Q: What does SevenNet-l3i5 (machine-learned potential) give for a neutral Ge-on-Sn antisite in SnGeO4 in Cmmm (24-atom cell, from the pure elements)?
A: The formation energy is 0.23 eV.